Computed values

YPtCrO6 (space group P-31c) was studied in DFT-r2SCAN, where its sizes of spin moments (with spin-orbit coupling, Cr) equals 1.43 μB and its net spin moment (with spin-orbit coupling) equals 1.07 μB per formula unit.

MgCo2IrC (space group P4/mmm) was studied in DFT-r2SCAN, where its sizes of spin moments (with spin-orbit coupling, Co) equals 1.39 μB.

Within DFT-r2SCAN, FePt6In (space group P4/mmm) is found to have a net moment of 0.00 μB per atom.

C15 Laves phase GdRu2 (space group Fd-3m) was studied in DFT-r2SCAN, where its plasma frequency equals 4.86 eV, its rms Fermi velocity equals 4.06 ×10⁵ m/s, its resistivity times mean free path equals 9.18 ×10⁻¹⁶ Ω m² and its spin polarisation of current equals -4 %.

Within DFT-HSE06, Gd2TiO5 (space group P2_1/c) is found to have a calculated band gap of 5.52 eV.

Within DFT-r2SCAN, La2ScIr4Sb3 (space group P-4m2) is found to have an interband ε2 (0.5 eV) of 40, an interband ε2 (0.75 eV) of 30, an interband ε2 (1 eV) of 19, an interband ε2 (1.25 eV) of 13, an interband ε2 (1.5 eV) of 15 and an interband ε2 (2 eV) of 13.

Within DFT-r2SCAN, La2Ru2Cu (space group C2/c) is found to have a unscreened plasma energy of free electrons of 2.34 eV, a least unscreened plasma energy over polarisations of 1.53 eV, a lowest plasmon of 10.83 eV, a sunlight absorbed by an opaque piece of 41 %, a daylight through a 10 nm film of 17 % and a width of hyperbolic range of 0.00 eV.

Within DFT-r2SCAN, Cu2HgO4 (space group I41/amd) is found to have a shear modulus of 16.2 GPa, a Young's modulus of 45.0 GPa, a Poisson ratio of 0.39, a density of 7.47 g/cm³, a hydrostatic bulk modulus of 59.6 GPa and a universal anisotropy index of 20.

Within DFT-r2SCAN, Na2Cu2PuS4 (space group C2/m) is found to have a band centre from the valence band top (filled shells, S 3p) of -3.19 eV.

SrGa2Sn4 (space group Cmmm) was studied in DFT-r2SCAN, where its plasma frequency equals 5.16 eV, its rms Fermi velocity equals 8.41 ×10⁵ m/s, its resistivity times mean free path equals 16.7 ×10⁻¹⁶ Ω m², its lowest plasma frequency equals 2.40 eV, its highest plasma frequency equals 6.23 eV and its resistivity times mean free path along best axis equals 12.0 ×10⁻¹⁶ Ω m².

Within r2SCAN shifted to the HSE06 gap, Ca2AcBiO6 (space group R3) is found to have an onset of direct absorption at 1 per μm of 3.79 eV, a calculated onset above band gap of 0.49 eV, an onset of direct absorption at 10 per μm of 3.86 eV, a direct absorption at 589 nm of 0.00 per μm and an efficiency of an ideal solar cell 0.5 μm thick by direct absorption of 0.2 %.

Li2Ti2Ir2GaSi (space group P-4m2) was studied in DFT-r2SCAN, where its colour CIELAB (L*) equals 78, its colour CIELAB (a*) equals -2, its colour CIELAB (b*) equals -4 and its colour CIELAB (C*) equals 4.

Within DFT-r2SCAN, Nb2FePdSn2 (space group I-42d) is found to have an electron mass (in the ab plane) of 0.94 m_e and an electron mass (along c) of 1.4 m_e.

Within r2SCAN+rVV10, Td-niobium iridium tetratelluride (space group Pmn2_1) is found to have a mean Bader basin volume (Ir) of 19.4 Å³, a mean Bader basin volume (Nb) of 14.7 Å³ and a mean Bader basin volume (Te) of 31.4 Å³.

Ti3RuTe6 (space group R-3) was studied in DFT-r2SCAN, where its site moments (Ru) equals 0.18 μB and its site moments (Te) equals -0.05 μB.

NdPtSn (space group P-62m) was studied in DFT-r2SCAN, where its elastic constant (C11) equals 177 GPa, its elastic constant (C12) equals 65.2 GPa, its elastic constant (C13) equals 84.8 GPa, its elastic constant (C33) equals 165 GPa and its elastic constant (C44) equals 59.2 GPa.